{"compound": "alumina", "space_group": "R3m", "method": "DFT-PBE", "electron band mass [m₀]": 0.35}